[ωB97M-V/SMD//B3LYP-D4] acidic hydrolytic cleavage of the Ga-O bond joining Ga(OH)₂(H₂O) and OSi(OH)₃ by H₃O⁺ in aqueous solution, as a cluster model of gallium silicate, 3 further explicit waters, etchant at 1 mol/L, hydrolysis (remark: this method missed its lab check; the metal has fewer neighbors than in many solids, so may react far more easily than its film; the metal may hold too few waters; ωB97M-V's barriers on metals are below measured ones; forms with a further bridge, which can be much lower, were left out): Gibbs energy barrier at 25 °C (largest rise from the reactants or any minimum reached first) = 36.6 kJ/mol, log10 of the Eyring rate per bond in s⁻¹ (25 °C, 1 mol/L of etchant) = 6.4
[PBE0-D3(BJ)//ωB97X-D3(BJ)] gas-phase ligand exchange Cu(P(CH3)3)(acac) + AlCl3 → Cu(P(CH3)3)Cl + Al(acac)Cl2, acac: acetylacetonate (remark: not checked against measurements): reaction enthalpy at 298 K = -183.8 kJ/mol
[DFT-r2SCAN] zinc-blende GaAs in F-43m, C on As's site next to interstitial Li, charge 0, C3v symmetry, local vibrational mode: the 3rd highest of 4, 2-fold degenerate: harmonic wavenumber = 401 cm-1, harmonic wavenumber (64-site cell, one k-point) = 419 cm-1, harmonic wavenumber (⁶Li in place of ⁷Li at the defect's Li) = 430 cm-1
[r2SCAN+rVV10] hydroxylated (-111) facet of m-HfO₂ bearing 2.3 terminal and 2.3 bridging OH groups plus 2.3 adsorbed H₂O per nm², C atom (in C4H12NSi; bonded to 3 H and C; one of 2 alike) of the adsorbed product of the step O-H* + SiH2(NEt2)2 → O-SiH2(NEt2)* + HNEt2, coverage 0.76 per nm² (remark: the product may have lower forms): bond length C-H = 1.09 Å, bond length C-C = 1.53 Å, height above the adsorbate-free surface's top heavy atom = 2.7 Å
[DFT-r2SCAN] a-InGaZnO (In:Ga:Zn = 4:2:3), Zn atom (bonded to 3 O and 1 H; to 5 O without the defect; 1.82 Å from the defect) at an O vacancy with one H 2.2 Å away (charge -1; as H on metal; the missing O was bonded to 1 In, 1 Ga and 2 Zn; the metals nearest to the vacant site are Zn at 1.4 Å, Ga at 1.5 Å, Zn at 2.0 Å, In at 2.4 Å and Zn at 3.4 Å) (remark: not checked against measurements; a learned potential made the glass; it may ionize in a larger cell; metals trap two of the electrons, and in HSE06 such forms are almost never as stable as charge +1; without the cell's charged background, about 0.2 eV higher per unit of positive charge; with the core hole its sign may differ): initial-state Zn 1s binding-energy shift (relative to its element's mean in the defect-free film) = 0.27 eV, initial-state Zn 1s binding-energy shift (relative to the same atom without the defect) = 0.41 eV
[DFT-r2SCAN] wurtzite GaN in #186, complex formed by Be replacing Ga and Si replacing Ga, charge 0, Cs symmetry, local vibrational mode: the 5th highest of 9, in a phonon gap: share of the mode's kinetic energy (on an N 1.77 Å from the defect's Be) = 0.26, share of the mode's kinetic energy (on the defect's Be) = 0.25, share of the mode's kinetic energy (on an N 1.76 Å from the defect's Si) = 0.17, share of the mode's kinetic energy (on an N 1.80 Å from the defect's Be, the higher in share of 2 such) = 0.06, share of the mode's kinetic energy (on an N 1.80 Å from the defect's Be, the lower in share of 2 such) = 0.03, angle of the motion from the c axis (for the defect's Be) = 53 degrees
[r2SCAN with semicore states] amorphous gallium zinc oxide with an atomic Ga:Zn ratio of 1:5, Zn atom (bonded to 4 O at 1.95 to 1.98 Å), defect-free, quenched sample 4 (remark: such values missed their lab check; a learned potential made the glass): quadrupole coupling C_Q of ⁶⁷Zn = 14.4 MHz
[DD-RSH-CAM] MgAl₂O₄ spinel in #227, Pt replacing Mg (remark: the carriers may be the host's own; a charge may not be stable; a further charge may be stable): highest stable charge = 4 e
[PBE0-D3(BJ) on r2SCAN+rVV10 geometries] a-TiSi₂O₆, reaction Si-O + NH3 → Si-NH2 + H-O of one molecule with one Si-O bond, at one 1.6 Å bond picked as typical, with the attacked Si bonded to 4 O, and the leaving O to 1 Si and 2 Ti at angles of 100° and 151° to the bond (remark: barely checked against measurements; a learned potential made the glass; other bonds change too; probably about 0.2 eV too low, to judge by coupled cluster on molecules; the search is unsure in glasses with a metal; includes the molecule's move from another atom, where it may react more easily; the attacked bond doesn't fully break): activation barrier (from the molecule's lowest state beside the bond) = 2.25 eV
[ωB97M-V//ωB97X-D3(BJ)] gaseous RhCp(vtms)(CO), name: carbonyl(cyclopentadienyl)(vinyltrimethylsilane)rhodium: change in the cation's energy on relaxing from the neutral's geometry = -0.63 eV
[PBEsol on HSE06 geometries] Ge-I, substitutional W, at the measured lattice, charge 0, spin 1, about Td symmetry, nucleus: Ge with 3 Ge at 2.45 Å and 1 W at 2.48 Å, 2.48 Å from the atom with the most spin, mean of 4 alike (remark: the isotropic part lacks core polarization): isotropic ⁷³Ge hyperfine coupling a = 11.5 MHz, axial ⁷³Ge hyperfine coupling b (A∥ = a + 2b) = 0.41 MHz
[DFT-HSE06] copper on the gallium site near the interface of a-Al₂O₃ on a-InGaZnO₄, 0.5 Å into the amorphous InGaZnO4 from interface 2, at a site bonded to 5 O (remark: one site in one model): transition level above valence band of amorphous InGaZnO4 (0/-1) = 1.31 eV, transition level below conduction band of amorphous InGaZnO4 (0/-1) = 1.32 eV, transition level above valence band of amorphous Al2O3 (0/-1) = 1.18 eV, transition level below conduction band of amorphous Al2O3 (0/-1) = 4.26 eV
[DFT-r2SCAN] gold interstitial in amorphous Ta₃₉Al₁₄N₄₇, relaxed from the largest voids, mean over sites (remark: a learned potential made the glass): Bader charge of Au (at rest) = -0.96 e, Bader volume of Au (at rest) = 22.2 Å³, magnetic moment of Au (at rest) = 0 μB, distance from Au to its nearest atom (at rest) = 2.38 Å
[rev-vdW-DF2] a parallel bilayer of GaSe-type AlSe on SnS2 in AbC BccB stacking, sites lettered from the bottom, anions in capitals, strained to a common lattice (remark: not checked against measurements): electrostatic potential step (vacuum above minus below) = 146.7 mV, interlayer shear mode of rigid layers = 17.0 cm-1, interlayer breathing mode of rigid layers = 32.5 cm-1
[r2SCAN molecular dynamics] InGaZnO4, recoiling O atom, layered, Ga/Zn-ordered structure, axes b < a < c, bonded to 1 Ga and 3 In, 182-atom cell at 0 K, kicked along [-1 0.49 -0.37], 60° from pointing at a bonded neighbour, on a line that passes 0.8 Å from the Zn atom 3.7 Å ahead, one trajectory after a recoil of 20.6 eV (remark: may be off, as a trajectory didn't conserve energy well): distance of the struck atom from its site (at 28.47 fs) = 2.76 Å, distance of the struck atom from its site (at 41.26 fs) = 2.89 Å, distance of the struck atom from its site (at 63.08 fs) = 2.88 Å, distance of the struck atom from its site (at 92.71 fs) = 3.19 Å, distance of the struck atom from its site (at 139.7 fs) = 3.25 Å, distance of the struck atom from its site (at 209.96 fs) = 3.37 Å
[LC-ωPBE-D3(BJ)/SMD//B3LYP-D4] the aqueous oxidation of the In-P bond of InCl2(H2O)-PH2 (a cluster model of InP) by Br2, 3 further explicit waters, etchant at 1 mol/L, an alternative to the lowest path found, multistep oxidation (remark: this method missed its lab check; rough, as a constrained structure stands in for a saddle; the metal has fewer neighbors than in many solids, so may react far more easily than its film; the metal may hold too few waters; ωB97M-V's barriers on metals are below measured ones): Gibbs energy barrier at 25 °C (largest rise from the reactants or any minimum reached first) = 22.8 kJ/mol
[r2SCAN+rVV10] OH-terminated α-cristobalite SiO₂(101) with 4.9 single Si-OH groups per nm², band of the Al-O stretch of O bonded to two Al and C (mixed with the rock of CH3 bonded to C; skeletal bend at Al bonded to C and three O; one mode per cell) at the reacting site after the step O-SiMe3* + [AlMe2(OiPr)]2 → O-Al2Me3(OiPr)2* + SiMe4 (earlier: SiMe3(NMe2) binds at O-H and loses NMe2 as HNMe2), 1.6 nm² cell (remark: not checked against measurements; the product may have lower forms): infrared intensity (per cell, field normal to the surface) = 0.1 km/mol
[HSE06-D3//r2SCAN+rVV10] atomic N adsorbed on β-Si3N4(0001) with 6.0 Si-H and 6.0 NH per nm², coverage 0.67 per nm², reacted: NH (with H from the surface, on Si) (remark: not checked against measurements; other products may be lower): reactive adsorption energy from the gas (negative if exothermic) = -3.93 eV
[r2SCAN+rVV10 on rescaled r2SCAN geometries] W in #223, Cl–vacancy complex, the lowest of the inequivalent W sites, Cl next to 8 W (remark: not checked against measurements): binding energy of interstitial Cl to the vacancy (positive if they attract, without zero-point energy) = 5.71 eV, binding energy of interstitial Cl to the vacancy (positive if they attract, with zero-point energy from r2SCAN) = 5.75 eV
[optB88-vdW on rev-vdW-DF2 geometries] clean Ag(111), ordered monolayer of the sulfonic acid C8H18O3S (R-SO3H → RSO3* + ½ H2, R = octyl), 3.47 molecules per nm², 1 per cell (remark: this kind of calculation missed its lab check; such changes were mostly too negative; noisy by about 0.05 eV): change in work function on coating = -0.85 eV
[a mean-field microkinetic model on rev-vdW-DF2 (worse than guessing on published processes)] thermal ALD of Ru on Ru(0001) from Ru(hfac)2(CO)2, then O2, then CH3OH, doses: 10 Pa for 2 s then 100 Pa for 10 s then 100 Pa for 10 s, with 5 s purges, hfac: hexafluoroacetylacetonate (remark: this model missed its lab check; the model has no sink for the precursor's carbon, so any that stays limits growth; self-limited growth): net Ru growth per cycle (100 °C) = 0.36 atoms/nm², net Ru growth per cycle (200 °C) = 0.34 atoms/nm², net Ru growth per cycle (300 °C) = 1.1 atoms/nm², net Ru growth per cycle (400 °C) = 0.98 atoms/nm²
[DFT-r2SCAN] C in Fd-3m, Te migration by the vacancy mechanism, path: the lowest for long-range travel, on C's site, paired with a vacancy of C, charge 0 (remark: depends on the cell's size): migration barrier = 10.71 eV
[HSE06 on r2SCAN geometries] a-InGaZnO (In:Ga:Zn = 10:1:1), O atom (neighbours Zn at 1.95 Å (which has 4 O), In at 2.18 Å (5 O), In at 2.20 Å (4 O), In at 2.20 Å (5 O); 2.47 Å from the defect) at interstitial H (charge -1; as H on metal; nearest metals In at 1.9 Å, In at 2.0 Å, Zn at 2.5 Å, In at 3.0 Å and In at 3.6 Å) (remark: such values missed their lab check; a learned potential made the glass; usually not the lowest form at this charge): quadrupole coupling C_Q of ¹⁷O = -0.86 MHz, field-gradient asymmetry η = 0.88
[DFT-PBEsol] bare Mo(110), band of the symmetric Mo-N stretch of NH2 bonded to two Mo (one mode per cell) at the reacting site after the step NH3 → NH2* + H* (NH3 dissociates at a bond to H), 1.1 nm² cell (remark: such values missed their lab check in r2SCAN+rVV10; the product may have lower forms): harmonic wavenumber = 521 cm-1
[DFT-HSE06] A-La₂O₃, complex formed by F replacing O and Ge replacing La, charge -1, spin 1/2, on the O site with 4 La at a mean 2.39 Å, about C1 symmetry, nucleus: O with 1 Ge at 1.99 Å and 5 La at 2.63 to 2.96 Å, 1.99 Å from the atom with the most spin (remark: this charge is never the stable one): isotropic ¹⁷O hyperfine coupling a = -4.45 MHz, axial ¹⁷O hyperfine coupling b (A∥ = a + 2b) = -6.77 MHz, quadrupole coupling eQVzz/h of ¹⁷O = -3.26 MHz, field-gradient asymmetry η = 0.18, net spin on the atom (in its Voronoi cell) = 0.056 electrons, net s spin on the atom (in its PAW sphere) = 0.001 electrons
[r2SCAN on r2SCAN+rVV10 geometries] a-Y₂Si₂O₇, reaction Y-O + NH3 → Y-NH2 + H-O of one molecule with one Y-O bond, mean over 3 typical bonds (remark: the same calculation in r2SCAN+rVV10 missed its lab check on reaction energies; a learned potential made the glass; the search is unsure in glasses with a metal; at some sites the attacked bond doesn't fully break): reaction energy (from the free gas and the empty glass, negative if favourable) = 1.84 eV
[r2SCAN+rVV10] OH adsorbed on amorphous Ta2O5 with 4.7 OH per nm², coverage 0.79 per nm², intact (remark: one small patch, and a learned potential made the glass; the surface is metastable, as it has a lower form; at best metastable, as a reacted form is lower in r2SCAN+rVV10): net Bader charge on the adsorbate = -0.56 e, vacuum level shift on adsorption = 0.50 eV, magnitude of the adsorbate's Hirshfeld spin moment = 0.00 μB
[RPBE on r2SCAN geometries] NbSi₂ in #180, Fe diffusing by the vacancy mechanism, on Nb's site, paired with a vacancy of Nb, rich limits set by the pure elements or spontaneous vacancies, ignoring other compounds (remark: the same calculation in r2SCAN missed its lab check; an upper bound; diffusion in real samples may be far faster): activation energy of diffusion with equilibrium vacancies (Nb-rich) = 7.91 eV, activation energy of diffusion with equilibrium vacancies (Si-rich) = 6.33 eV
[ωB97M-V//ωB97X-D3(BJ)] gas-phase silylation reaction Mo(N(CH₃)₂)4 + SiH₂Cl₂ → Mo(N(CH₃)₂)3(SiHCl₂) + HN(CH₃)₂ (remark: not checked against measurements; part of the path wasn't followed, so the barrier may be higher): transition-state enthalpy at 298 K (relative to the separated reactants, singlet path, step 2 of 2) = 92.6 kJ/mol
[r2SCAN+rVV10] amorphous SiOₓ with x = 1.5 (modelled as Si44O66), reaction Si-O + NH3 → Si-NH2 + H-O of one molecule with one Si-O bond, at one 1.61 Å bond picked as typical, with the attacked Si bonded to 4 O, and the leaving O to 2 Si at an angle of 165° to the bond, at the transition state (remark: the glass is a bond-switching model): imaginary wavenumber with the rest of the glass held still = 174 cm-1, distance from the attacked Si to the leaving O = 2.51 Å, distance from the attacked Si to the molecule's N = 1.83 Å, distance from the molecule's N to the transferred H = 1.06 Å, distance from the leaving O to the transferred H = 1.59 Å
[TASK] Ta on Hf's site near the interface of monoclinic HfO2(001) on amorphous SiO2, 1.0 Å into the monoclinic HfO2 from interface 2, at a site bonded to 7 O (remark: one site in one model; shallow levels aren't counted): stable charge with the Fermi level at the VBM of monoclinic HfO2 = 1 e, stable charge with the Fermi level at the CBM of monoclinic HfO2 = -1 e
[DD-RSH-CAM] ordered Mg₀.₂₅Zn₀.₇₅Se in #215, Ir replacing Mg, an ordered alloy: zero phonon line (electron capture at charge +1) = 2.38 eV, relaxation energy (electron capture at charge +1) = 0.46 eV, mean phonon energy (electron capture at charge +1) = 22 meV, lower bound on the Huang Rhys factor (electron capture at charge +1) = 20.6, classical barrier to nonradiative capture (electron capture at charge +1) = 2.01 eV, emission peak if radiative (electron capture at charge +1) = 1.92 eV